At the PBEsol level, Lu6Ni2Sn (space group Immm, no. 71) (r2SCAN-relaxed structure, a < b < c) shows a ballistic conductance per area (across the (001) plane) of 0.190 ×10¹⁵ S/m², a ballistic conductance per area (across the (100) plane) of 0.221 ×10¹⁵ S/m², a ballistic conductance per area (across the (010) plane) of 0.198 ×10¹⁵ S/m², a ballistic conductance per area (across the (110) plane) of 0.210 ×10¹⁵ S/m², a ballistic conductance per area (across the (101) plane) of 0.210 ×10¹⁵ S/m² and a ballistic conductance per area (across the (011) plane) of 0.194 ×10¹⁵ S/m².
At the r2SCAN+rVV10 level, the etch step (*Ge)2(*GeH)GeH + CF3(g) → (*Ge)2(*GeH)Ge• + CHF3(g) (CF3• taking H) on Ge(100)-(2×1):H with one H per dimer atom (cell area 1.28 nm²) (remark: this method missed its lab check on barriers; no saddle was found; semilocal DFT tends to lower or remove radicals' barriers) shows an activation barrier (from the start of the path) of 0.00 eV and an overall barrier (largest rise from any state to a later one, desorption included) of 0.18 eV.
According to r2SCAN-D4/SMD//B3LYP-D4, Si–O bond cleavage in Si(OSiH3)(OH)2-OSiH3 (SiO2 cluster model) by two HF molecules in aqueous solution (3 additional explicit water molecules, 1 M preassociated etchant, associative pathway) (remark: this method missed its lab check) has a Gibbs energy barrier at 25 °C (largest rise from the reactants or any minimum reached first) of 55.5 kJ/mol and a log10 of the Eyring rate per bond in s⁻¹ (25 °C, 1 mol/L of preassociated etchant) of 3.1.
According to scalar-relativistic LDA, the P + Sr system (two neutral atoms in free space) (lowest state found, head-on (180° c.m. scattering), c.m. energies) (remark: not checked against measurements) has a distance of closest approach (at 1 eV) of 1.919 Å, a distance of closest approach (at 3 eV) of 1.802 Å, a distance of closest approach (at 10 eV) of 1.576 Å, a distance of closest approach (at 30 eV) of 1.319 Å, a distance of closest approach (at 100 eV) of 1.037 Å and a distance of closest approach (at 300 eV) of 0.763 Å.
At the r2SCAN+rVV10//rev-vdW-DF2 level, H2 adsorbed on Ru(0001) precovered with 3.9 C2H5 per nm² (1.02 nm² cell) (remark: the same calculation in rev-vdW-DF2 missed its lab check on clean surfaces; an adsorbed state may be short-lived; it may split as it lands) shows a change in adsorption energy from the clean surface (positive if weaker) of 0.06 eV.
According to BEEF-vdW on rev-vdW-DF2 geometries, an ordered monolayer of the amine C12H27N (R-NH2 → RNH2*, R = dodecyl) on bare α-Al2O3(0001) (remark: this kind of calculation missed its lab check) has a packing density with the lowest energy per molecule (out of 2.56, 3.41 and 5.11) of 2.56 molecules/nm².
According to r2SCAN+rVV10 with HSE06 band edges, F_i in 2H-tungsten(IV) selenide (remark: a lower state may be missing) has a highest stable charge of 0.00 e and a lowest stable charge of -1 e.
At the LAK with a full core hole on r2SCAN geometries level, an O atom (neighbours Ga at 1.86 Å (which has 4 O), Ga at 1.97 Å (5 O), In at 2.11 Å (6 O); 2.4 Å from the defect) at an O vacancy (charge 0; the missing O was bonded to 2 Ga and 1 Zn; nearest metals Zn at 1.5 Å, Ga at 1.6 Å, Ga at 2.3 Å, Ga at 2.5 Å and Ga at 3.4 Å) in a-InGaZnO (In:Ga:Zn = 2:1:1) (broadening width 1 eV, energies corrected to reproduce the experimental peak in ZnO) (remark: such values missed their lab check; a learned potential made the glass) shows an onset of the O K-edge absorption (where the cross-section reaches 0.25 Mb) of 531.61 eV, a centroid of the O K-edge absorption (over 528 to 548 eV) of 539.02 eV, a peak energy of the O K-edge absorption (1st of 3 peaks) of 534.8 eV, a peak energy of the O K-edge absorption (2nd of 3 peaks) of 540.3 eV and a peak energy of the O K-edge absorption (3rd of 3 peaks) of 545.5 eV.
According to ωB97M-V/C-PCM//B3LYP-D4, the aqueous cleavage of the Si-O bond of Si(OH)3-OSiH3 (a cluster model of SiO2) by water (helped by acetic acid) (3 added explicit waters, c(etchant) = 1 mol/L, associative path instead of the lowest path located) (remark: this method missed its lab check) has a Gibbs energy barrier at 25 °C (largest rise from the reactants or any minimum reached first) of 88.0 kJ/mol.
According to r2SCAN with HSE06 band edges + a hydrogenic model with r2SCAN's band mass, interstitial Na in bixbyite In2O3 (space group Ia-3) (remark: a lower state may be missing; the host's gap may be too narrow) has a transition level above valence band (+1/0) of 2.58 eV and a transition level below conduction band (+1/0) of 0.03 eV.
According to HSE06, polar orthorhombic (Pca21) ZrO2 with Yb on 18.8% of the cation sites and compensating vacancies on 4.69% of the O sites (stress-free, one quasi-random Zr26Yb6O61 cell, single domain, axis 1 the long one and 3 along the polarization as counted from fluorite) (remark: not checked against measurements; the polar phase is strongly distorted; functionals disagree widely) has a piezoelectric constant e33 of 0.31 C/m².
At the ωB97M(2)//PBE0-D3(BJ) level, the gas-phase reaction AlH(CH3)F → AlF + CH4 (remark: the same calculation in ωB97M-V missed its lab check on main-group barriers) shows an activation enthalpy at 298 K (one step) of 362.8 kJ/mol.
According to TASK, a Ga vacancy near the interface of Al2O3 on GaN(0001) (1.6 Å inside GaN from its N-polar (000-1) interface with Al2O3 (interface 2), bonded to 4 N) (remark: one site in one model; the defect moves or rebonds away from this site; not converged with the cell's size; the same calculation in HSE06 missed its lab check) has an effective correlation energy U (charge +3) of 0.74 eV.
According to r2SCAN+rVV10//rev-vdW-DF2, CH3CHCH adsorbed on Co/Si-terminated CoSi2(110) (remark: the same calculation in rev-vdW-DF2 missed its lab check) has a formation energy (against CH4(g) and H2(g)) of 2.09 eV.
At the HSE06 on r2SCAN geometries level, a Zn atom (neighbours O at 1.93, 2.05, 2.12 and 2.13 Å; H at 1.70 Å; nearest metal Zn at 3.04 Å; 1.7 Å from the defect) at interstitial H (charge 0; as H on metal; nearest metals Zn at 1.7 Å, Zn at 1.7 Å, Ga at 2.9 Å, Zn at 3.0 Å and Zn at 3.1 Å) in gallium zinc oxide (amorphous, 1 Ga per 5 Zn) (remark: a learned potential made the glass; the structure isn't a minimum in HSE06; the isotropic part lacks core polarization; this form is never the stable one in HSE06) shows an isotropic ⁶⁷Zn hyperfine coupling of -52.4 MHz, a principal ⁶⁷Zn hyperfine value (smallest in size) of -33.1 MHz, a principal ⁶⁷Zn hyperfine value (middle in size) of -53.6 MHz and a principal ⁶⁷Zn hyperfine value (largest in size) of -70.4 MHz.
According to r2SCAN ΔSCF, an O atom (of a hydroxyl; neighbours In at 2.24 Å (which has 5 O), In at 2.25 Å (6 O), In at 2.37 Å (6 O); H at 0.993 Å; 0.99 Å from the defect) at interstitial H (charge -1; as a hydroxyl; nearest metals In at 2.6 Å, In at 2.8 Å, In at 2.9 Å, Ga at 3.0 Å and In at 3.1 Å) in a-InGaZnO (In:Ga:Zn = 2:2:1) (remark: a learned potential made the glass; the structure isn't a minimum in HSE06; metals trap two of the electrons, and in HSE06 such forms are almost never as stable as charge +1; includes a lasting rearrangement of the glass; without the cell's charged background, about 0.2 eV higher per unit of positive charge) has a core-level O 1s binding-energy shift (relative to its element's mean in the defect-free film) of 1.09 eV.
At the r2SCAN+rVV10 level, the band of the N-H stretch of weakly hydrogen-bonded NH bonded to three Ga (6 modes per cell) on GaN(10-10) with all Ga on-top sites singly occupied by NH2 and all N on-top sites by H (1.0 nm² surface cell) shows a harmonic wavenumber of the band's lowest mode of 3327 cm-1 and a harmonic wavenumber of the band's highest mode of 3331 cm-1.
At the TASK on r2SCAN+rVV10 geometries level, a wurtzite AlN(0001) capacitor with shorted NbN(110) electrodes (8 cation layers, mismatch taken up by straining the rock-salt NbN, abrupt interfaces, no domain walls) (remark: not checked against measurements) shows an out-of-plane electric field in the film (negative if it opposes the polarization) of -4.8 MV/cm.
According to r2SCAN+rVV10, AsH3 adsorbed on bare TiSi2(001), Strukturbericht type C54 (molecular adsorption, coverage 0.64 nm⁻²) (remark: not checked against measurements; the thin slab distorts; the surface is metastable, as it has a lower form; at best metastable, as a reacted form is lower in r2SCAN+rVV10) has an adsorption energy (negative if bound) of -0.96 eV.
At the HISS level, W_Hf in monoclinic hafnium dioxide (total magnetic moment 2 μB for q = -2 and 1 μB for q = -3, metastable configuration at q = -3) (remark: one charge is never the lowest (negative U); the same atoms are lower as another defect; such values missed their lab check) shows a vertical photoionization energy (electron release from charge -3) of 1.19 eV.
At the PBE0-D3(BJ)/SMD//B3LYP-D4 with no outer waters level, the aqueous conversion of [La(C6H5O7)(H2O)6] (tricapped trigonal prismatic, singlet, ligand bound by 3 carboxyl O, protonated at alcohol O) to [La(C6H5O7)(H2O)5] (dodecahedral, singlet, ligand bound by 1 alcohol OH and 2 carboxyl O, protonated at coordinated alcohol O) (balanced by liquid water; ligand, in any protonation state: citrate) (remark: not checked against measurements) shows a standard Gibbs energy change at 25 °C of -23.1 kJ/mol.
According to rev-vdW-DF2//r2SCAN+rVV10, the reaction O-GaMe2* + H2O → O-GaMe(OH)* + CH4 (co-reactant's ligand exchange; following O-H* + GaMe3 → O-GaMe2* + CH4; the grafted Ga is bonded to two O of the surface) on OH-covered a-InGaZnO4 with 6.9 OH nm⁻² (1.16 nm² supercell) (remark: not checked against measurements; one patch of a glass that a learned potential made; other bonds change too) has a reaction energy (from the separated reactants to the separated products) of -0.69 eV, a reaction energy (from the separated reactants to the adsorbed products, before desorption) of -0.88 eV and a desorption energy of the gaseous product of 0.18 eV.
According to r²SCAN, a Ga atom (bonded to 5 O; 3.93 Å from the defect) at an O vacancy (charge 0; the missing O was bonded to 3 Ga; nearest metals Ga at 1.4 Å, Ga at 1.5 Å, Ga at 2.1 Å, Ga at 3.2 Å and Ga at 3.3 Å) in gallium zinc oxide (amorphous, 5 Ga per 1 Zn) (remark: such values missed their lab check; a learned potential made the glass) has a quadrupole coupling C_Q of ⁷¹Ga of 13.2 MHz and a field-gradient asymmetry η of 0.57.
According to ωB97M-V//ωB97X-D3(BJ), the dissociative (e,2e) ionization of gas-phase Ru(CO)(NH3) to NH3⁺ and neutral Ru(CO) (remark: not checked against measurements) has a thermochemical threshold energy at 0 K of 11.28 eV.